First-principles data

According to r2SCAN ΔSCF on r2SCAN+rVV10 geometries, a surface Hf atom (bonded to 6 O, and to Cl of the adsorbate; 1.5 Å below the adsorbate-free surface's top heavy atom) beside intact adsorbed GeCl4 on hydroxyl-covered monoclinic HfO2(-111) with OH densities of 2.3 nm⁻² (terminal) and 2.3 nm⁻² (bridging) (coverage = 0.76/nm2) (remark: its lab check passed, but had no case like this; at best metastable, as a reacted form is lower; less sure for a transition metal in a compound) has a hafnium 4f7/2 core-electron binding energy shift (ΔCEBE) from the same level in the substrate of 0.30 eV, an initial-state term of ΔEB(Hf 4f7/2) relative to the substrate line of 0.27 eV and a ΔBE_final(Hf 4f7/2) vs. substrate peak of 0.03 eV.
At the HSE06 on r2SCAN geometries level, an O atom (bonded to 1 In, 1 Ga and 2 Zn; 3.01 Å from the defect) at an O vacancy holding one H (charge +1; as H on metal; the missing O was bonded to 3 In; nearest metals In at 2.0 Å, In at 2.1 Å, In at 2.3 Å, Zn at 2.8 Å and Ga at 3.3 Å) in amorphous In-Ga-Zn oxide (In:Ga:Zn = 3:1:1) (remark: such values missed their lab check; a learned potential made the glass; includes a lasting rearrangement of the glass) shows a C_Q (e²qQ/h) of ¹⁷O of -2.28 MHz.
According to DFT-r2SCAN, a Ga atom (with a share of the trapped electrons; neighbours O at 1.86, 1.90 and 1.94 Å; nearest metal Ga at 2.49 Å; 3.08 Å from the defect) at interstitial H (charge -1; as a hydroxyl; nearest metals Ga at 2.5 Å, Zn at 2.6 Å, Zn at 2.8 Å, Zn at 2.8 Å and Ga at 3.1 Å) in amorphous Ga-Zn-O with Ga:Zn = 1:1 (remark: a learned potential made the glass; metals trap two of the electrons; includes a lasting rearrangement of the glass) has an excess s-electron population in the atomic sphere over that of the same atom in the absence of the defect of 0.09.
According to TASK on r2SCAN geometries, Si-substituted AlAs (F-43m, As-site dopant fraction 6.25%, dopant concentration 1.4×10²¹ cm⁻³) (neutral dopants in a periodic supercell, undoped r2SCAN lattice parameters, without SOC) (remark: not checked against measurements) has a computed host bandgap before doping of 2.451 eV.
At the r2SCAN+rVV10 on rev-vdW-DF2 geometries level, an ordered monolayer of the alcohol C4H10O (R-OH → RO* + H*, R = butyl, H* on a surface anion) on unpassivated (110) face of rutile-structured GeO2 (remark: not checked against measurements; sensitive to the slab's thickness; a small difference, which magnifies errors; at one density or more, protons moved, so the layer isn't quite the equation's product) shows an energy change per molecule added on taking the packing density from 2.80 to 3.74 per nm² (negative if energy is released) of -1.7 eV and an energy change per molecule added on taking the packing density from 3.74 to 4.20 per nm² (negative if energy is released) of -0.7 eV.
At the transition-state theory on RPBE level, isolated Ti_ad on Ni(111) (biaxial tension, ε = 1.5%) (remark: not checked against measurements; only a scale, as the barrier is under 3 kT) shows a jump rate per path along the easiest diffusion direction at 250 °C of 1.7e+11 s⁻¹ and a jump rate per path along the easiest diffusion direction at 400 °C of 3.2e+11 s⁻¹.
At the DFT-HSE06 level, C on B's site beside P on N's site in free-standing monolayer h-BN (remark: a charge is only barely stable; such values missed their lab check) shows a (0/-) thermodynamic transition level above the valence band edge of 5.56 eV and an ε(0/-1) vs. vacuum of -1.01 eV.
At the HISS level, a Cu atom occupying a Ti lattice site (Cu(Ti)) in rutile TiO2 (μ_tot(q = 0) = 3 μB, μ_tot(q = -1) = 2 μB) (remark: the same atoms are lower as another defect; depends on the cell's size; from an extrapolated curve; such values missed their lab check) shows a structural relaxation energy of the q = 0 state from the atomic positions of the q = -1 state of 1.47 eV and a Huang-Rhys parameter for charge state 0, from the relaxed geometry of charge state -1 of 39.
According to binary-encounter-Bethe (BEB) theory on G0W0 levels//ωB97X-D3(BJ), gaseous SeOCl (name: chlorooxoselenium) (remark: this method missed its lab check) has a maximum total electron-impact ionization cross section of 8.59 Å².
According to RPBE//rev-vdW-DF2, CH3CH(CH3)OH* → CH3CH(CH2)OH* + H* on Mo(110) precovered with 2.7 CH2CHCH2/nm² (slab cell with a surface area of 1.12 nm²) (remark: any barrier to entering the layer is left out) has a transition-state energy relative to the gas-phase reactant of 1.48 eV.
According to rev-vdW-DF2, Co(acac)3 adsorbed on Si-terminated CoSi2(111) precovered with 16.1 Si per nm² (1.49 nm² cell, acac: acetylacetonate) has a total net Bader charge summed over the adsorbate atoms of -3.30 e, a work function shift upon adsorption of -1.46 eV and a largest harmonic frequency of the adsorbed species of 3111 1/cm.
According to DFT-r2SCAN, vacancy-mediated migration of W in ScAl (Pm-3m) (from substitutional W on the Sc sublattice plus an Sc vacancy, the most stable pair having W on an Al site) (remark: not checked against measurements; activation energies built on it missed their lab check) has a migration energy for three-dimensional diffusion of 2.12 eV and a highest saddle-point energy for solute jumps, relative to the most stable solute–vacancy pair of 2.12 eV.
According to r2SCAN+rVV10, the band of the O-H stretch of hydrogen-bonded OH bonded to Si (the lower in wavenumber of 2 such; one mode per cell) at the reacting site after the step O-SiMe3* + SiH2(NEt2)2 → O-SiH2(NEt2)* + SiMe3(NEt2) (earlier: SiMe3(NMe2) binds at O-H and loses NMe2 as HNMe2) on hydroxylated α-cristobalite SiO2(101) (single silanols, 4.9 OH/nm²) (1.6 nm² per periodic cell) (remark: such values missed their lab check in r2SCAN+rVV10; the product may have lower forms) has a harmonic vibrational frequency of 2960 1/cm and a harmonic freq. (deuterated, H → D) of 2168 1/cm.
At the DFT-HSE06 level, a pair made of a P atom occupying a C lattice site and a F atom occupying a C lattice site (P(C)–F(C)) in 4H-SiC (4H polytype, charge +1, spin 1/2, on the quasi-cubic site of C and the quasi-cubic site of C, about C1 symmetry, nucleus: F with 1 Si at 1.63 Å, part of the defect, 2.23 Å from the atom with the most spin) shows a spin density integrated over the atom's Voronoi cell of 0.063 electrons, a l = 0 projected spin population in the atom's PAW sphere of 0.005 electrons and a p contribution to the site's PAW-sphere spin magnetisation of 0.019 electrons.
According to HSE06 on r2SCAN geometries, an H atom (neighbours Ga at 1.68 Å (which has 3 O), Zn at 1.75 Å (3 O); nearest O at 2.79 and 2.98 Å) at an O vacancy holding one H (charge +1; as H on metal; the missing O was bonded to 1 Ga and 2 Zn; nearest metals Ga at 1.8 Å, Zn at 1.9 Å, Zn at 2.6 Å, Zn at 3.4 Å and Ga at 3.4 Å) in amorphous Ga-Zn oxide (Ga:Zn = 1:2) (remark: such values missed their lab check, which had only other elements; a learned potential made the glass) has a quadrupolar coupling C_Q(²H) of 0.073 MHz and a quadrupolar asymmetry parameter ηQ of 0.27.
At the rev-vdW-DF2 level, a single Si adatom on one-layer MoTe2 (remark: not checked against measurements; functionals disagree on its spin) shows an adatom adsorption energy E_ads (gas-phase atom as zero, negative if bound) of -1.370 eV.
According to r2SCAN on r2SCAN+rVV10 geometries, a freestanding (100)-oriented ZrO2 thin film 6 cation layers thick, cut from the ferroelectric orthorhombic Pca2_1 phase (polar c axis, 1×2 surface cell (51 Å²), unpassivated, 2 Dy_Zr + 1 V_O per cell, Dy in the subsurface (second) cation layer) (remark: the same calculation in r2SCAN+rVV10 missed its lab check; the doped film is only metastable; the doped film is only metastable with the dopants in the middle; includes a rearrangement of a face with the dopants in the middle) has a Dy dopant segregation energy referenced to the mid-film position, negative for favorable segregation of -0.109 eV per Dy.
At the DFT-r2SCAN level, an In atom (bonded to 6 O; 3.85 Å from the defect) at an O vacancy holding one H (charge +1; as H on metal; the missing O was bonded to 4 In; nearest metals In at 2.2 Å, In at 2.3 Å, In at 2.3 Å, In at 2.6 Å and In at 3.9 Å) in amorphous In2O3 (remark: such values missed their lab check, which had only other elements; a learned potential made the glass) shows a ¹¹⁵In nuclear quadrupole coupling constant (C_Q) of 178 MHz and a quadrupolar asymmetry parameter ηQ of 0.31.
According to r2SCAN on HSE06 geometries, Au on C's site in C (Fd-3m) (charge +1, spin 1, about C3v symmetry, nucleus: C with 3 C at 1.50 Å and 1 Au at 1.90 Å, 1.9 Å from the atom with the most spin) has a spin density integrated over the atom's Voronoi cell of -0.002 electrons.
According to ωB97X-D3(BJ), AlCl3 + CH3C(O)OH → Al(CH3C(O)O)Cl2 + HCl (protonolysis, gas phase) has a r(Al–O) for the bond formed in the first product of 1.87 angstrom, a MBO of the newly formed Al–O bond in product 1 of 1.37, a Hirshfeld atomic charge of aluminum in product 1 of 0.52 e, a H-Cl distance (new bond, second product) of 1.28 angstrom and a Mayer bond order of the new H-Cl bond in the second product of 0.99.
According to ωB97M-V/C-PCM//B3LYP-D4, aqueous Ge-Si scission with HF as the etching species (Ge(SiH3)(OH)2-SiH3 cluster for SiGe) (microsolvated by 6 extra waters, 1 mol/L etchant, associative route) (remark: this method missed its lab check; ωB97M-V's barriers for Ge and SiGe are far above those from measured etch rates) has a Gibbs free energy of activation ΔG‡ at 25 °C for the greatest climb from the reactants or any previously reached minimum of 148.9 kJ mol⁻¹ and a lg(k/s⁻¹) per bond from Eyring theory at 25 °C and c(etchant) = 1 mol/L of -13.3.
According to DFT-PBEsol, the band of the scissor of NH2 bonded to two Rh (2 modes per cell) at the reacting site after the step N2H4 → NH2* + NH2* (N2H4 dissociates at its N-N bond) on bare Rh(111) (1.0 nm² cell) (remark: not checked against measurements; the product may have lower forms) has an IR intensity per cell with the field normal to the surface of 58 km/mol.
According to HISS, near-interfacial O_i defect in an a-Al2O3/a-SiO2 stack (interface 2, 0.7 Å inside the a-SiO2, the +1 charge state binding to 1 Al and 1 Si, the -2 state to 1 Al and 1 Si) (remark: one site in one model; the defect moves or rebonds away from this site; the same calculation in HSE06 missed its lab check) has a (+1/0) charge transition level above the VBM of amorphous Al2O3 of 0.98 eV.
At the r2SCAN+rVV10 level, the reaction Si-O + CH3OH → Si-OCH3 + H-O of one molecule with one Si-O bond in Zn2SiO4 in non-crystalline form (encounter complex at a typical 1.66 Å bond, attacked Si 4-fold coordinated by O, leaving O bound to 2 Si and 1 Zn at 120° and 121° to the bond) (remark: a learned potential made the glass; other bonds change too) shows a Si–O distance (attacked atom to leaving atom) of 1.66 angstrom, a Si–O distance (attacked atom to the molecule's O) of 3.65 angstrom, a r(O_mol···H_transferred) of 0.98 angstrom and a distance d(O–H) between the leaving and transferred atoms of 3.57 angstrom.